First-principles data

Q: What does LAK on r²SCAN geometries give for an O atom (bonded to 3 Ga; 3.71 Å from the defect) at interstitial H (charge -1; as a hydroxyl; nearest metals Zn at 2.2 Å, Ga at 2.6 Å, Ga at 2.7 Å, Ga at 2.8 Å and Ga at 2.9 Å) in amorphous Ga-Zn-O with Ga:Zn = 5:1 (remark: such values missed their lab check; a learned potential made the glass; metals trap two of the electrons; includes a lasting rearrangement of the glass)?
A: The ¹⁷O quadrupole coupling C_Q (eQV_zz/h) is 3.87 MHz.

Q: What does r2SCAN meta-GGA give for the Ti_Al + N_i defect complex in ruthenium aluminide (RuAl) (No. 221) (CsCl-type structure, 108-site supercell, separation 1.88 Å, 4 shared host neighbours, N with 1 Al and 4 Ru neighbours)?
A: The shortest N-Al interatomic distance is 1.81 angstrom.

Q: What does r²SCAN molecular dynamics give for the Te knock-on in antimony tritelluride (Sb2Te3) (tetradymite, 3 × Sb coordination, 140-atom box at 0 K, r2SCAN+rVV10 equilibrium lattice, recoil about 3° off [11-20] and 42° off a bond, impact parameter 0.2 Å to the Te atom 4.3 Å downstream) (remark: not checked against measurements; the damage lies in a narrow window, as a stronger kick left none)?
A: The displacement threshold energy Ed for creating a stable defect of any kind is 7.93 eV and the TDE for Frenkel pair production (PKA or any other atom) is 12.5 eV.

Task: estimate the r²SCAN+rVV10 result for the band of the bend of OH bonded to Si (mixed with the Si-O stretch of OH bonded to Si; motion of the slab's own bonds; one mode per cell) at the reacting site after the step O-H* + SiH2I2 → O-SiH2I* + HI on amorphous SiO2 surface with 4.1 OH groups per nm² (computational cell 1.5 nm² in area) (remark: not checked against measurements; one small patch, and a learned potential made the glass; the product may have lower forms).
Answer: IR intensity per cell from the dynamic dipole normal to the surface 0.1 km/mol